Calculated properties

With rev-vdW-DF2, we obtain for OC(O)CHCO on the (111) surface of platinum (remark: this method missed its lab check) a ΔE_f (vs. H₂O(g), CH₄(g), H₂(g)) of 5.01 eV.

With r²SCAN, we obtain for Cr impurity at the Sigma 11 (113) symmetric tilt boundary about [11̄0] in fcc Ir (on the most open Ir site of the GB, 1 solute/0.86 nm²) (remark: this method missed its lab check) an E_seg relative to a substitutional site in bulk Ir (negative if bound) of 0.13 eV.

With r2SCAN molecular dynamics, we obtain for the recoil ejection of N from the surface of N-modified Mo(100) (7.6 N nm⁻² added to the bare surface) (outward normal impulse on the nitrogen atom, bound to the surface via 4 molybdenum neighbors and recessed 0.03 Å from the highest atom, recoil energy 7.563 eV, one trajectory in a 0.79 nm² cell at 0 K) an outward z-displacement of N at time 5.42 fs of 0.54 Å, an outward z-displacement of N at time 11.67 fs of 1.07 Å, an outward z-displacement of N at time 18.35 fs of 1.50 Å, an outward z-displacement of N at time 29.52 fs of 2.02 Å, an outward z-displacement of N at time 44.87 fs of 2.52 Å and an outward z-displacement of N at time 64.52 fs of 3.01 Å.

Calculations on interstitial Zn in V2AlC [P63/mmc] with optB86b-vdW on r2SCAN geometries (remark: not checked against measurements) yield a dissolution energy of Zn, referenced to bulk Zn of 2.68 eV.

Calculations on one impact of a neutral 5 eV Cl atom on bare Ru(0001) (incident along the normal, aimed at a point 0.1 Å from the highest Ru atom, on a line that passes 0.10 Å from Ru at the top and 1.48 Å from Ru 2.0 Å below the top, slab at 0 K, depths below the host's highest atom, negative above it) with r2SCAN molecular dynamics (remark: one trajectory, not a mean) yield a distance between the projectile and the closest atom at time 1.3 fs of 3.42 Å, a distance between the projectile and the closest atom at time 11.4 fs of 2.78 Å, a distance between the projectile and the closest atom at time 20.8 fs of 2.14 Å, a distance between the projectile and the closest atom at time 32.2 fs of 1.66 Å, a distance between the projectile and the closest atom at time 38.4 fs of 1.89 Å and a distance between the projectile and the closest atom at time 55.9 fs of 2.98 Å.

With r2SCAN ΔSCF, we obtain for an O atom (of a hydroxyl; neighbours Ga at 1.93 Å (which has 5 O), Ga at 2.11 Å (4 O); H at 0.968 Å; 0.97 Å from the defect) at interstitial H (charge -1; as a hydroxyl; nearest metals Ga at 2.4 Å, Ga at 2.6 Å, Zn at 2.7 Å, Ga at 3.0 Å and Ga at 3.2 Å) in amorphous Ga-Zn-O with Ga:Zn = 5:1 (remark: a learned potential made the glass; metals trap two of the electrons; includes a lasting rearrangement of the glass; without the cell's charged background, about 0.2 eV higher per unit of positive charge) an O 1s core-level shift (CLS) from the mean O binding energy in the pristine film of 0.61 eV.

With HSE, we obtain for the V_O–Hᵢ complex in zircon-type ZrSiO₄ (charge 0, spin 1/2, about Cs symmetry, nucleus: O with 1 Si at 1.62 Å and 2 Zr at 2.12 to 2.25 Å, 4.42 Å from the atom with the most spin, mean of 2 alike) (remark: this charge is never the stable one; the sign means little, as η is near 1) an electric quadrupole interaction constant eQV_zz/h of O-17 of 2.50 MHz and a η_EFG of 0.93.

With r²SCAN, we obtain for Na on Ta's site in amorphous Ni50Ta50 (mean over sites) (remark: a learned potential made the glass) a Bader effective charge of Na, positive for electron loss of 0.71 e, an atomic volume of Na from Bader analysis of 6.6 Å³, a magnetic moment per Na atom of 0 μ_B and a nearest-neighbor distance of Na of 2.50 Å.

With r²SCAN, we obtain for cobalt monosilicide [P2₁3] (B20 structure, [111] uniaxial tensile loading, lateral stresses relaxed to zero) a transverse strain ε_⊥ orthogonal to [21̄1̄] and the load under an applied tensile strain of 1% of -0.3 %, a transverse strain ε_⊥ orthogonal to [21̄1̄] and the load under an applied tensile strain of 2.5% of -0.6 %, a transverse strain ε_⊥ orthogonal to [21̄1̄] and the load under an applied tensile strain of 5% of -1.3 %, a transverse strain ε_⊥ orthogonal to [21̄1̄] and the load under an applied tensile strain of 7.5% of -1.8 %, a transverse strain ε_⊥ orthogonal to [21̄1̄] and the load under an applied tensile strain of 10% of -2.4 % and a transverse strain ε_⊥ orthogonal to [21̄1̄] and the load under an applied tensile strain of 12.5% of -3.0 %.

With r²SCAN, we obtain for a Ga atom (bonded to 4 O; 2.73 Å from the defect) at interstitial H (charge +1; as a hydroxyl; nearest metals Ga at 2.4 Å, In at 2.6 Å, Ga at 2.7 Å, Ga at 3.1 Å and Ga at 3.2 Å) in amorphous phase of In-Ga-Zn-O with 3:2:1 cation stoichiometry (remark: such values missed their lab check; a learned potential made the glass; includes a lasting rearrangement of the glass) a C_Q(⁷¹Ga) of -11.6 MHz and a quadrupolar asymmetry of 0.20.

Calculations on an O atom (bonded to 3 In and 1 Ga; 3.32 Å from the defect) at an O vacancy holding one H (charge -1; as H on metal; the missing O was bonded to 3 In and 1 Zn; nearest metals In at 1.7 Å, Zn at 1.7 Å, In at 2.1 Å, In at 2.5 Å and Ga at 3.6 Å) in amorphous InGaZnO4 with HSE06 on r2SCAN geometries (remark: such values missed their lab check; a learned potential made the glass; it may ionize in a larger cell; metals trap two of the electrons, and in HSE06 such forms are almost never as stable as charge +1) yield a C_Q (e²qQ/h) of ¹⁷O of 2.07 MHz.

With r2SCAN+rVV10, we obtain for the etch step (*O)SiF3 + HF(g) + NH3(g) → *OH + NH3(g) + SiF4(g) (HF breaking the last Si-O back bond, with NH3 as the proton's relay) on α-cristobalite SiO₂ cut along the (101) plane and hydroxylated to 4.9 Q³ Si–OH groups per nm² (1.63 nm² surface cell) a ZPE correction to the reaction energy (separated reactants → separated products) of 0.06 eV.